First-principles data

formula	space group	case	functional	remark	result
gas-phase dissociative ionization e⁻ + SiMe2(NC4H8) → SiMe2⁺ + NC4H8 + 2 e⁻	-	ligand: pyrrolidino	CCSD(T)//ωB97X-D3(BJ)	not checked against measurements	thermochemical threshold at 0 K 10.74 eV
H-Si(111) surface with each top Si atom singly terminated	-	etch step (*Si)Si(OH)3 → *Si(OH) + Si(OH)2(g) (Si(OH)2 leaving), 1.15 nm² cell	HSE06-D3(BJ)//r2SCAN+rVV10	r2SCAN+rVV10 missed its lab check on desorption	energy change on reaction to the separated products 2.36 eV
dissociation of Al(CH3CH(CH2)CH3)3Cl* into Al(CH3CH(CH2)CH3)3* and Cl* on Al/Rh-terminated RhAl(110)	-	-	r2SCAN+rVV10//rev-vdW-DF2	this method puts whole depositions too far uphill	energy of reaction with all species adsorbed separately -0.46 eV
the reaction CH2CN* → CHCN* + H* on Si-terminated CoSi2(111)	-	-	optB88-vdW//rev-vdW-DF2	not checked against measurements	energy of reaction with all species adsorbed separately 0.17 eV
the gas-phase reaction Mo((CH3)3CN)2(N(CH3)2)2 → Mo((CH3)3CN)2(N(CH3)2) + N(CH3)2	-	-	a collision-limit estimate on ωB97M-V//PBE0-D3(BJ) with Lindemann falloff	not checked against measurements	common logarithm of an upper bound to k in s⁻¹ at 300 °C, N2 bath gas at 100 Pa -7.0
amorphous SiO2 with 4.1 OH per nm²	-	reaction [C4H9O3P]H* + MoO2Cl2 → [C4H9O3P]MoO2Cl* + HCl at a full inhibitor layer of butylphosphonic acid (bound by BuPO3H2 + OH* → PC4H10O3* + H2O; 3.4 per nm²), 1.45 nm² cell, gas at 10 Pa	transition-state theory on HSE06-D3(BJ)//r2SCAN+rVV10	not checked against measurements; one patch of a glass that a learned potential made; the slab has a lower form; with estimated vibrations	Arrhenius parameter E_a for the rate constant from the adsorbed state at 400 °C 0.49 eV; log10[k(400 °C)/s⁻¹] for the adsorbed precursor state reacting 9.6; log10 of the reactive sticking probability at 400 °C -2.0
CH3N adsorbed on the Ru(10-11) surface	-	-	RPBE//rev-vdW-DF2	the same calculation in rev-vdW-DF2 missed its lab check	formation energy referenced to gas-phase CH4, NH3 and H2 0.49 eV
low-density amorphous structure of InGaZnO4 at 5.53 grams per cubic centimetre	-	O atom (bonded to 2 In and 1 Zn at 2.01 to 2.11 Å), defect-free, quenched sample 8	HSE06 on r2SCAN geometries	such values missed their lab check; a learned potential made the glass	nuclear quadrupole coupling constant C_Q of ¹⁷O 5.33 MHz
free-standing hexagonal BN monolayer with one B atom replaced by W	-	-	HSE06	-	favored charge state with the Fermi energy at the gap centre 0.00 e; maximum stable defect charge q_max 1 e; most negative thermodynamically stable charge -1 e
gaseous silanol (SiH3(OH))	-	O atom (bonded to H and Si), isolated molecule	r2SCAN+rVV10	-	length of the O–H bond 0.96 angstrom; length of the O–Si bond 1.65 angstrom
one H2 molecule on free-standing graphene with a divacancy whose 4 rim atoms are replaced by N	-	in its physisorption well	r2SCAN+rVV10	the molecule can also react with the sheet	distance d_CM along the surface normal from the sheet's mid-plane to the centre of mass 2.36 angstrom; centre-of-mass distance from the centre of the defect measured parallel to the sheet 0.31 angstrom; acute angle between the molecule's axis and the sheet's normal 15 degrees; Bader charge of the molecule 0.00 e; shortest interatomic distance between the molecule's hydrogen and the sheet's nitrogen 2.76 angstrom; shortest interatomic distance between the molecule's hydrogen and the sheet's carbon 3.18 angstrom
gas-phase reaction Al(CH3)3 + Si(OH)(NH2)3 → Al(OSi(NH2)3)(CH3)2 + CH4	-	second reactant: a molecular model of a silanol on nitride; surface modeled: silicon nitride	transition-state theory with Eckart tunneling on PW6B95-D3(BJ)//ωB97X-D3(BJ)	not checked against measurements; overstated, as the saddle lies below the reactants	common logarithm of the high-pressure limiting rate coefficient in cm³ molecule⁻¹ s⁻¹ at 100 °C -11.4; common logarithm of the high-pressure limiting rate coefficient in cm³ molecule⁻¹ s⁻¹ at 200 °C -12.2; common logarithm of the high-pressure limiting rate coefficient in cm³ molecule⁻¹ s⁻¹ at 300 °C -12.8; common logarithm of the high-pressure limiting rate coefficient in cm³ molecule⁻¹ s⁻¹ at 400 °C -13.1
gas-phase dipolar dissociation e⁻ + BH(NH3) → BH⁻ + NH3⁺ + e⁻	-	-	PBE0-D3(BJ)//ωB97X-D3(BJ)	not checked against measurements; a ground state's spin is unsure	thermochemical threshold at 0 K 10.49 eV
SiMeCl3 adsorbed on hydroxylated monoclinic ZrO2(-111), with 4.5 bridging OH per nm²	-	coverage 0.75 per nm², intact	rev-vdW-DF2//r2SCAN+rVV10	not checked against measurements; partly dissociated, with a bond stretched by over 18%; at best metastable, as a reacted form is lower in r2SCAN+rVV10; a bond of the surface opens	adsorption energy, negative when adsorption is favourable -1.45 eV
bare (111)-oriented copper surface	-	ordered monolayer of the phosphonic acid C10H6F17O3P (R-PO(OH)2 → RPO3H* + ½ H2, R = 1H,1H,2H,2H-perfluorodecyl), 2.6 molecules per nm², 1 per cell	r2SCAN+rVV10 on rev-vdW-DF2 geometries	this kind of calculation missed its lab check; such changes were mostly too negative	ΔΦ -0.95 eV
gas-phase negative ion formation via e⁻ + CHF2CF2CHF2 → CHF2CFCHF2⁻ + F	-	parent molecule: 1,1,2,2,3,3-hexafluoropropane	ωB97M-V//ωB97X-D3(BJ)	not checked against measurements	thermochemical threshold at 0 K 2.97 eV
H-terminated Ge(100)-(2×1) (one H per dimer atom)	-	band of the Hf-N stretch of N bonded to two C and Hf (mixed with the rock of CH3 bonded to C; the higher in wavenumber of 2 such; one mode per cell) at the reacting site after the step Ge-H* + Hf(NEtMe)4 → Ge-Hf(NEtMe)3* + HNEtMe, 1.3 nm² cell	rev-vdW-DF2	the product may have lower forms	harmonic frequency 563 cm-1
bond scission of adsorbed CH3C(C)OH that gives CH3C(C)O* and H* on iridium (111)	-	-	harmonic transition-state theory on optB88-vdW//rev-vdW-DF2	the same calculation in rev-vdW-DF2 missed its lab check on barriers	decadic logarithm of the forward rate coefficient in s⁻¹ at 200 °C 10.2; decadic logarithm of the forward rate coefficient in s⁻¹ at 300 °C 10.8; decadic logarithm of the forward rate coefficient in s⁻¹ at 400 °C 11.2; common logarithm of the rate constant of the back reaction in s⁻¹ per site, at 300 °C and unit coverages 10.2
bare TiN(100) surface	-	reaction SiMe2(NMe2)2 → C6H17N2Si* + H* (by C-H scission, on the surface's metal atoms; SiMe2(NMe2)2 = bis(dimethylamino)dimethylsilane), 1.16 nm² cell	rev-vdW-DF2//r2SCAN+rVV10	not checked against measurements	ΔE_rxn (separated reactants → adsorbed products) -0.75 eV
rupture of the silicon–oxygen bond of SiF3–OB(OH)2, a molecular model of borosilicate glass, through H3O⁺-mediated acid hydrolysis in water	-	3 further explicit waters, etchant at 1 mol/L, associative path	PBE0-D3(BJ)/SMD//B3LYP-D4	this method missed its lab check; probably too high, as the hydronium must stay beside the bond	relative Gibbs energy of the post-reaction complex (25 °C, separated reactants as zero) 36.5 kJ mol⁻¹
Zr-doped wurtzite Al0.75Sc0.25N with Zr on 6.25% of cation sites and charge-compensating vacancies on 2.08% of cation sites	-	(0001) film at 0% biaxial strain, one quasi-random Al32Sc12Zr3N48 cell, single domain	LDA	not checked against measurements	stress-form piezoelectric constant (e33) 3.01 C m⁻²; stress-form piezoelectric constant (e31) -0.75 C m⁻²; stress-form piezoelectric constant (e15) -0.24 C m⁻²; effective thin-film piezoelectric coefficient e31,f -2.76 C m⁻²
single oxygen vacancy co-decorated with H and F near the amorphous Al2O3/amorphous InGaZnO4 heterointerface	-	0.7 Å into the amorphous InGaZnO4 from interface 2	HSE06	one site in one model	net spin polarization N↑ − N↓ in charge state 0 0.00 μB
the reaction SiCl2OH* → SiClOH* + Cl* on Si-terminated hexagonal MoSi2(10-11)	-	-	r2SCAN+rVV10//rev-vdW-DF2	the same calculation in rev-vdW-DF2 missed its lab check	intrinsic activation energy of the surface step, from the adsorbed reactant 0.50 eV
C_i at the Σ17 (1 -5 5)/(-7 -1 1) asymmetric GB of bcc Mo, 61.9° misorientation	-	site ranked 41 of 64 from the most stable by a learned potential, 0.71 solute atoms per nm²	LAK + Landauer transport	the same calculation in r2SCAN missed its lab check on pure metals' clean boundaries; may depend on the cell's size	solute contribution to the specific grain boundary resistance 0.045 fΩ m²; specific resistance 1.07 fΩ m²; mean electron reflectance with the (1 -5 5) grain as the incident side 54.1 %; mean electron reflectance with the (-7 -1 1) grain as the incident side 56.8 %; Landauer G/A 0.5184 ×10¹⁵ S/m²
paired Sc_Al substituents at the 180° DW on (11-20) in wz-AlN	-	the armchair inversion boundary, charge 0, defect at (0.333, 0.667, 0) and (-0.667, -0.333, 0) of the non-polar parent's cell, one defect per 107 Å² of wall	r2SCAN on r2SCAN+rVV10 geometries	not checked against measurements	defect binding energy at the domain wall, where positive values favour binding 0.023 eV; energy difference between the two domains (absolute value) 0.000 eV
non-crystalline In–Ga–Zn oxide with [In]:[Ga]:[Zn] = 1:3:6	-	O atom (bonded to 2 Ga and 1 Zn; to 3 Ga and 1 Zn without the defect; 3.55 Å from the defect) at an O vacancy (charge +2; the missing O was bonded to 1 Ga and 2 Zn; nearest metals Ga at 1.8 Å, Zn at 2.6 Å, Zn at 3.0 Å, Zn at 3.3 Å and Zn at 3.5 Å)	r2SCAN	not checked against measurements; a learned potential made the glass; includes a lasting rearrangement of the glass; without the cell's charged background, about 0.2 eV higher per unit of positive charge; with the core hole its sign may differ	O 1s BE shift (initial state only) vs. mean O BE of the defect-free film 0.49 eV; initial-state O 1s core-level binding energy shift relative to the same atom in the defect-free structure 0.39 eV
B in place of Al paired with Sc in place of Al at the 180° domain wall on (21-30) in wurtzite AlN	-	an IDB* with a kink every 2½ cells, whose step moves those kinks, charge 0, defect at (0.333, 0.667, 0) and (-0.667, -0.333, 0) of the non-polar parent's cell, one defect per 82 Å² of wall	HSE06 on r2SCAN+rVV10 geometries	not checked against measurements	defect binding energy at the domain wall, where positive values favour binding 0.266 eV; energy difference between the two domains (absolute value) 0.000 eV
indium arsenide	F-43m	Ge on As's site at the intrinsic stacking fault on (111), charge -1	PBEsol on rescaled r2SCAN geometries (VASP)	not checked against measurements; uncertain by about 0.005 eV from the potential step across the fault	dopant segregation energy at the site closest to the fault plane, taken from the side of the polar fault with the lower dopant energy, negative values meaning segregation is favored 0.031 eV; minimum segregation energy over sites near the planar fault, for the side of the polar fault on which the defect has the lower energy, negative if bound to the fault 0.010 eV
amorphous oxide of In and Zn in the atomic ratio 5:1	-	O atom (bonded to 4 In; 2.96 Å from the defect) at an O vacancy holding one H (charge +1; as H on metal; the missing O was bonded to 3 In; nearest metals In at 2.1 Å, In at 2.3 Å, In at 2.5 Å, In at 3.1 Å and In at 3.2 Å)	r2SCAN	not checked against measurements; a learned potential made the glass; without the cell's charged background, about 0.2 eV higher per unit of positive charge; with the core hole its sign may differ	O 1s BE shift (initial state only) vs. mean O BE of the defect-free film 0.29 eV; initial-state O 1s core-level binding energy shift relative to the same atom in the defect-free structure 0.25 eV
gas-phase dissociative electron attachment e⁻ + AlH2(NEt2) → AlH2⁻ + NEt2	-	-	PBE0-D3(BJ)//ωB97X-D3(BJ)	not checked against measurements	thermochemical threshold at 0 K 2.78 eV
lanthanum-doped AlN, hexagonal BN-like polymorph with planarity enforced, 8.33% cation-site doping	-	clamped to the wurtzite phase's (0001) plane at +3% biaxial strain, one quasi-random Al44La4N48 cell	HSE06 on r2SCAN+rVV10 geometries	this method missed its lab check	computed E_g (counting any defect levels) 3.54 eV
Al(dmap)Cl adsorbed on Al-terminated θ-CuAl2(001)	-	dmap: 1-dimethylamino-2-propoxide	optB88-vdW//rev-vdW-DF2	the same calculation in rev-vdW-DF2 missed its lab check	formation energy (against Al(s), CH4(g), H2O(g), NH3(g), HCl(g) and H2(g)) -0.04 eV